{"formula": "Al6 As5 Sb1", "sg": "Cm, no. 8", "case": "lattice parameters set to Ga6SbAs5 values", "xc": "PBEsol", "near-Fermi-level density of states (DOS, window half-width ≈ 0.4 eV) [states/eV per atom]": 0.072}
{"formula": "Co1 P4 Ru3 Y2", "sg": "C222, no. 21", "xc": "HSE06", "near-Fermi-level density of states (DOS, window half-width ≈ 0.4 eV) [states/eV per atom]": 0.274, "highest phonon frequency at q = 0 for the cell used in the calculation [1/cm]": 446.9, "enthalpy of mixing ΔH_mix from the I4/mmm end members YCo2P2 and YRu2P2 [meV per atom]": 57.28}
{"formula": "As3 In4 N1", "sg": "Pmm2, no. 25", "xc": "HSE06", "near-Fermi-level density of states (DOS, window half-width ≈ 0.4 eV) [states/eV per atom]": 0.027}
{"formula": "B2 Ir2 Lu1 N1", "sg": "I4/mmm, no. 139", "xc": "PBEsol", "near-Fermi-level density of states (DOS, window half-width ≈ 0.4 eV) [states/eV per atom]": 0.200, "highest phonon frequency at q = 0 for the cell used in the calculation [1/cm]": 1238}
{"formula": "Lu2HfC2", "sg": "Immm", "xc": "PBEsol", "near-Fermi-level density of states (DOS, window half-width ≈ 0.4 eV) [states/eV per atom]": 0.438, "highest phonon frequency at q = 0 for the cell used in the calculation [1/cm]": 606.4}
{"formula": "AgPSe", "sg": "Pnma", "xc": "SOGGA", "near-Fermi-level density of states (DOS, window half-width ≈ 0.4 eV) [states/eV per atom]": 0.155}
{"formula": "Ca2 Ga1 Pt2", "sg": "C2/m, no. 12", "xc": "r2SCAN-L", "near-Fermi-level density of states (DOS, window half-width ≈ 0.4 eV) [states/eV per atom]": 0.431}
{"formula": "ordered Mg0.5Zn0.5", "sg": "Cmmm, no. 65", "xc": "r2SCAN-L", "near-Fermi-level density of states (DOS, window half-width ≈ 0.4 eV) [states/eV per atom]": 0.302}
{"formula": "OsHI6", "sg": "C2/m", "case": "at 2 GPa", "xc": "LDA", "near-Fermi-level density of states (DOS, window half-width ≈ 0.4 eV) [states/eV per atom]": 0.897}
{"formula": "cubic perovskite strontium nickelate", "xc": "HSE12s", "near-Fermi-level density of states (DOS, window half-width ≈ 0.4 eV) [states/eV per atom]": 0.208, "maximum atom-resolved spin moment [μ_B]": 1.312}
{"formula": "Mo1 Nb1 V2", "sg": "C2, no. 5", "xc": "PBEsol", "near-Fermi-level density of states (DOS, window half-width ≈ 0.4 eV) [states/eV per atom]": 1.189, "highest phonon frequency at q = 0 for the cell used in the calculation [1/cm]": 271.3, "enthalpy of mixing ΔH_mix from the Immm end members V3Mo and Nb3Mo [meV per atom]": 45.46}
{"formula": "V2Se3Te", "sg": "P-6m2", "case": "on the lattice of Mo2Se3Te", "xc": "rVV10", "near-Fermi-level density of states (DOS, window half-width ≈ 0.4 eV) [states/eV per atom]": 0.510, "electron spin polarization in an energy window around EF [%]": -26.37, "maximum atom-resolved spin moment [μ_B]": 0.974}
{"formula": "C1 O1 Zr2", "sg": "P4mm, no. 99", "case": "lattice parameters set to Zr2CN values", "xc": "HSE06", "near-Fermi-level density of states (DOS, window half-width ≈ 0.4 eV) [states/eV per atom]": 0.262}
{"formula": "S8 Sn1 V2 W1", "sg": "Pmm2, no. 25", "xc": "rVV10", "near-Fermi-level density of states (DOS, window half-width ≈ 0.4 eV) [states/eV per atom]": 0.519, "electron spin polarization in an energy window around EF [%]": 9.97, "maximum atom-resolved spin moment [μ_B]": 0.924}
{"formula": "paramontroseite vanadium dioxide", "sg": "Pnma, no. 62", "case": "-2.4% (010) biaxial strain", "xc": "PBEsol", "near-Fermi-level density of states (DOS, window half-width ≈ 0.4 eV) [states/eV per atom]": 0.516, "electron spin polarization in an energy window around EF [%]": 83.60, "maximum atom-resolved spin moment [μ_B]": 0.830, "strain energy [meV per atom]": 6.515, "average in-plane stress (tensile positive) [GPa]": -4.374}
{"formula": "Sc6Pd3LiAg2", "sg": "Immm", "xc": "HISS", "near-Fermi-level density of states (DOS, window half-width ≈ 0.4 eV) [states/eV per atom]": 0.516, "enthalpy of mixing ΔH_mix from the Fm-3m end members Sc2PdAg and Sc2PdLi [meV per atom]": -2.038}
{"formula": "Ni5 V1", "sg": "P-1, no. 2", "xc": "r²SCAN", "near-Fermi-level density of states (DOS, window half-width ≈ 0.4 eV) [states/eV per atom]": 1.068}
{"formula": "TiSe2", "sg": "Pbcn", "case": "-1.6% biaxial strain in the (001) plane", "xc": "r²SCAN", "remark": "doubtful", "near-Fermi-level density of states (DOS, window half-width ≈ 0.4 eV) [states/eV per atom]": 0.374}
{"formula": "MgMn2Zn4O7", "sg": "R3m", "xc": "PBEsol", "remark": "not the ground state", "near-Fermi-level density of states (DOS, window half-width ≈ 0.4 eV) [states/eV per atom]": 0.097, "electron spin polarization in an energy window around EF [%]": 74.29, "maximum atom-resolved spin moment [μ_B]": 3.996}
{"formula": "Hf3 Nb5 Ru4", "sg": "I4/mmm, no. 139", "case": "uniaxial strain ∥ [001]: -1%", "xc": "v2-sregTM", "near-Fermi-level density of states (DOS, window half-width ≈ 0.4 eV) [states/eV per atom]": 0.780}
{"formula": "S8 Ta1 Ti2 W1", "sg": "P3m1, no. 156", "xc": "PBEsol+SOC", "near-Fermi-level density of states (DOS, window half-width ≈ 0.4 eV) [states/eV per atom]": 0.395}
{"formula": "Al2 Mn1 Ti1", "sg": "P4/mmm, no. 123", "xc": "optB88-vdW", "near-Fermi-level density of states (DOS, window half-width ≈ 0.4 eV) [states/eV per atom]": 0.752, "electron spin polarization in an energy window around EF [%]": -19.83, "maximum atom-resolved spin moment [μ_B]": 2.196}
{"formula": "Hf1 In1 Mg1 Zr1", "sg": "P2/m, no. 10", "xc": "r2SCAN+D3(BJ)+SOC", "near-Fermi-level density of states (DOS, window half-width ≈ 0.4 eV) [states/eV per atom]": 0.764}
{"formula": "S1 Ta3", "sg": "Pm-3n, no. 223", "xc": "r²SCAN", "near-Fermi-level density of states (DOS, window half-width ≈ 0.4 eV) [states/eV per atom]": 0.446, "highest phonon frequency at q = 0 for the cell used in the calculation [1/cm]": 262.6}
{"formula": "B2 Co2 Fe1 Pt1", "sg": "Fmm2, no. 42", "xc": "r²SCAN", "near-Fermi-level density of states (DOS, window half-width ≈ 0.4 eV) [states/eV per atom]": 0.482, "electron spin polarization in an energy window around EF [%]": -50.92, "highest phonon frequency at q = 0 for the cell used in the calculation [1/cm]": 566.5, "maximum atom-resolved spin moment [μ_B]": 2.624}
{"formula": "Hf1 S1 Sn1 Te3", "sg": "P-1, no. 2", "xc": "r2SCAN+D3(BJ)", "near-Fermi-level density of states (DOS, window half-width ≈ 0.4 eV) [states/eV per atom]": 0.370, "enthalpy of mixing ΔH_mix from the C2/m end members HfSnS4 and HfSnTe4 [meV per atom]": 10}
{"formula": "Al1 C1 Co2 Fe1", "sg": "P4/mmm, no. 123", "xc": "PBEsol", "near-Fermi-level density of states (DOS, window half-width ≈ 0.4 eV) [states/eV per atom]": 0.818, "electron spin polarization in an energy window around EF [%]": -16.09, "maximum atom-resolved spin moment [μ_B]": 0.378}
{"formula": "LaYIr2Al", "sg": "C2", "xc": "HSE06", "near-Fermi-level density of states (DOS, window half-width ≈ 0.4 eV) [states/eV per atom]": 0.430}
{"formula": "In2 Ti2 Zn1 Zr1", "sg": "I4/mmm, no. 139", "xc": "HSE06", "near-Fermi-level density of states (DOS, window half-width ≈ 0.4 eV) [states/eV per atom]": 0.610, "highest phonon frequency at q = 0 for the cell used in the calculation [1/cm]": 258.5}
{"formula": "TaIrPtAl", "sg": "R3m", "case": "on the lattice of TaIrCoAl", "xc": "r²SCAN", "near-Fermi-level density of states (DOS, window half-width ≈ 0.4 eV) [states/eV per atom]": 0.760, "highest phonon frequency at q = 0 for the cell used in the calculation [1/cm]": 311.5}
{"formula": "Pt2CuAl", "sg": "P4/mbm", "case": "on the lattice of Pt2PdAl", "xc": "PBEsol", "near-Fermi-level density of states (DOS, window half-width ≈ 0.4 eV) [states/eV per atom]": 0.394}
{"formula": "C2 Ge1 Pb3", "sg": "Cm, no. 8", "xc": "LDA", "near-Fermi-level density of states (DOS, window half-width ≈ 0.4 eV) [states/eV per atom]": 0.117}